tetragonal Li$_{2}$TlI$_{3}$ [P-4m2, tetragonal] by GGA-PBEsol → Debye characteristic temperature from elastic data 113.5 K